First-principles data

1. amorphous InGaZnO4 of low density (5.24 g/cm³), O atom (bonded to 3 In; 3.64 Å from the defect) at an O vacancy (charge 0; the missing O was bonded to 1 In, 1 Ga and 2 Zn; nearest metals Ga at 1.5 Å, In at 1.9 Å, Zn at 2.4 Å, Zn at 2.5 Å and Zn at 3.6 Å): HSE06 on r²SCAN geometries (remark: such values missed their lab check; a learned potential made the glass) nuclear quadrupole coupling constant C_Q of ¹⁷O 6.27 MHz